{"formula": "GdTeCl", "sg": "P4/nmm", "xc": "r2SCAN+rVV10", "shortest Gd–Cl distance [Å]": 2.91, "shortest Gd–Te distance [Å]": 3.19}
{"formula": "Rb6NiSi2O8", "sg": "P-1", "xc": "r2SCAN+U", "shortest Si–O distance [Å]": 1.62, "shortest Ni–O distance [Å]": 1.90, "shortest Rb–O distance [Å]": 2.74}
{"formula": "Ba2Ca3Sb4", "sg": "P2_1/c", "xc": "r2SCAN+rVV10", "minimum Sb–Sb interatomic distance [Å]": 2.96, "shortest Ca–Sb distance [Å]": 3.03, "shortest Ba–Sb distance [Å]": 3.36}
{"formula": "Sr2ScIr4Sn3", "sg": "P-4m2", "xc": "r2SCAN", "shortest Ir–Sn distance [Å]": 2.63, "shortest Sc–Ir distance [Å]": 2.70, "shortest Sr–Sn distance [Å]": 3.37}
{"formula": "La3Pd", "sg": "Pnma", "xc": "r2SCAN", "shortest La–Pd distance [Å]": 2.98}
{"formula": "Rh5PdPt6", "sg": "Immm", "xc": "r2SCAN", "minimum Rh–Rh interatomic distance [Å]": 2.71, "shortest Rh–Pt distance [Å]": 2.72, "shortest Rh–Pd distance [Å]": 2.76}
{"formula": "Sr2NiWO6", "sg": "C2/m", "xc": "r2SCAN+U", "shortest W–O distance [Å]": 1.92, "shortest Ni–O distance [Å]": 2.06, "shortest Sr–O distance [Å]": 2.54}
{"formula": "Ni5As", "sg": "Cmmm", "xc": "r2SCAN", "minimum Ni–Ni interatomic distance [Å]": 2.46, "shortest Ni–As distance [Å]": 2.49}
{"formula": "C14H10N2O2", "sg": "P-1", "xc": "r2SCAN+rVV10", "shortest C–H distance [Å]": 1.08, "shortest C–N distance [Å]": 1.16, "shortest C–O distance [Å]": 1.21, "minimum C–C interatomic distance [Å]": 1.37}
{"formula": "La6Fe13Sn", "sg": "I4/mcm", "xc": "r2SCAN", "minimum Fe–Fe interatomic distance [Å]": 2.43, "shortest La–Fe distance [Å]": 3.15, "shortest La–Sn distance [Å]": 3.44}
{"formula": "ordered YbGe0.75Si0.25", "sg": "Pmm2", "xc": "r2SCAN", "shortest Ge–Si distance [Å]": 2.53, "minimum Ge–Ge interatomic distance [Å]": 2.59, "shortest Yb–Ge distance [Å]": 2.99}
{"formula": "C4H8Cl2O", "sg": "C2/c", "xc": "r2SCAN+rVV10", "shortest C–H distance [Å]": 1.08, "shortest C–O distance [Å]": 1.22, "shortest C–Cl distance [Å]": 1.78}
{"formula": "Er3Ag3Ga8", "sg": "Immm", "xc": "r2SCAN", "minimum Ga–Ga interatomic distance [Å]": 2.47, "shortest Ag–Ga distance [Å]": 2.62, "shortest Er–Ga distance [Å]": 3.05}
{"formula": "Sc5IrGa4", "sg": "P4/mmm", "xc": "r2SCAN", "shortest Sc–Ir distance [Å]": 2.80, "shortest Sc–Ga distance [Å]": 2.88}
{"formula": "Pd3Ag2Zn", "sg": "Cmmm", "xc": "r2SCAN", "shortest Pd–Zn distance [Å]": 2.61, "shortest Pd–Ag distance [Å]": 2.67}
{"formula": "CsLi2CeBr6", "sg": "R-3", "xc": "r2SCAN+U", "shortest Li–Br distance [Å]": 2.75, "shortest Ce–Br distance [Å]": 2.92, "shortest Cs–Br distance [Å]": 3.65}
{"formula": "TaV3Ru6", "sg": "P2_1/m", "xc": "r2SCAN", "shortest V–Ru distance [Å]": 2.41, "minimum Ru–Ru interatomic distance [Å]": 2.64, "shortest Ta–Ru distance [Å]": 2.66}
{"formula": "SbS24I3", "sg": "R3m", "xc": "r2SCAN+rVV10", "minimum S–S interatomic distance [Å]": 2.05, "shortest Sb–I distance [Å]": 2.78}
{"formula": "Ni8AlB2", "sg": "C2/m", "xc": "r2SCAN", "shortest Ni–B distance [Å]": 2.02, "shortest Ni–Al distance [Å]": 2.35}
{"formula": "Ca2RuN2", "sg": "C2/m", "xc": "r2SCAN", "shortest Ru–N distance [Å]": 1.92, "shortest Ca–N distance [Å]": 2.36}
{"formula": "BaLaZnAmO5", "sg": "Fmmm", "xc": "r2SCAN", "shortest Zn–O distance [Å]": 1.94, "shortest Am–O distance [Å]": 2.29, "shortest La–O distance [Å]": 2.34, "shortest Ba–O distance [Å]": 2.89}
{"formula": "Co2Ni", "sg": "C2/m", "xc": "r2SCAN", "minimum Co–Co interatomic distance [Å]": 2.45, "shortest Co–Ni distance [Å]": 2.46}
{"formula": "Ag2CuHgF6", "sg": "P21/c", "xc": "r2SCAN+U", "shortest Cu–F distance [Å]": 1.92, "shortest Hg–F distance [Å]": 2.11, "shortest Ag–F distance [Å]": 2.41}
{"formula": "Sr2NiIr3Sb4", "sg": "P-4m2", "xc": "r2SCAN", "shortest Ir–Sb distance [Å]": 2.63, "shortest Ni–Sb distance [Å]": 2.63, "shortest Sr–Ni distance [Å]": 3.44}